formula, symmetry, system, method, result
Cs₃TlSb₂, "C2/m, #12", -, DFT-r2SCAN, modulus of rigidity 4 GPa; elastic modulus 10 GPa
Sn(TeO₃)₂, "P2₁/c, #14", -, DFT-HSE06, computed minimum vertical gap between the valence and conduction bands 4.98 eV
BiGe₂O₆, "P-31m, #162", -, r2SCAN+rVV10, net magnetic moment μ 0.00 Bohr magnetons per atom
ordered Hf₀.₅Zr₀.₅S₃, "Pm, #6", -, HSE06+D3, net magnetic moment μ 0.00 Bohr magnetons per atom
W2TeSeS2, Pm, -, r2SCAN+rVV10, E_form -0.61 eV atom⁻¹
Na₂Cd₃Si₃O₁₀, "C2/c, #15", -, DFT-r2SCAN, E_form -2.33 eV atom⁻¹
Y₄ZrIr₂, "C2/c, #15", -, DFT-r2SCAN, net magnetic moment μ 0.00 Bohr magnetons per atom
KTlIn₂TeSe₃, "C2, #5", "temperature: 600, bands: hse06, carriers: electrons, doping: 19", strained cells' stresses (r2SCAN+rVV10), longitudinal elastic modulus (AMSET input) 49 GPa
3R-NbS2, R3m, "scheme: MBD-FI, parts: layers", the tool for HSE06 with many-body dispersion, "E_exf (HSE06, no dispersion) -3.3 meV Å⁻²"
CrTe, "P6₃/mmc, #194", -, DFT-r2SCAN, ρ 6.30 g/cm³; E_coh per atom 3.24 eV atom⁻¹; density of states at the Fermi energy 0.42 per eV per atom
Hf₃Al₇Si₂(103), "I-4m2, #119", -, DFT-r2SCAN, E_surf 1.59 J/m2
Ti3Al, P63/mmc, (0001) surface, DFT-r2SCAN, E_surf 2.18 J/m2